Calculated properties

The band of the Si-O stretch of O bonded to Si and Zr (mixed with the Zr-O stretch of O bonded to Si and Zr; one mode per cell) at the reacting site after the step Zr-O-H* + HfCl4 → Zr-O-HfCl3* + HCl (earlier: ZrCl4 binds at O-H and loses Cl as HCl, then H2O replaces the grafted group's Cl with OH, releasing HCl (three times)) on α-cristobalite SiO2(101) with 4.9 single silanols per nm² (1.6 nm² cell) was studied in r2SCAN+rVV10 (remark: such values missed their lab check in r2SCAN+rVV10; the product may have lower forms), where its harmonic normal-mode frequency equals 1014 cm^-1 and its harmonic wavenumber with deuterium substituted for hydrogen equals 1017 cm^-1.